Simulation summary

[PBEsol + transition-state theory with r²SCAN vibrations] Pd2Al3 (P-3m1), Pd vacancy (remark: the same calculation in r2SCAN missed its lab check on diffusion in compounds; a lower path may exist): log10 of the defect's own diffusion coefficient in cm²/s at 300 °C (along c) = -21.2
[PBEsol + transition-state theory with r²SCAN vibrations] IrSi (Pnma, no. 62), V_IrV_Si (remark: the same calculation in r2SCAN missed its lab check on diffusion in compounds; the perfect crystal would probably distort at 0 K; a lower path may exist; the crystal distorts easily, so it may depend on the cell): log10 of the defect's own diffusion coefficient in cm²/s at 300 °C (along c) = -16.5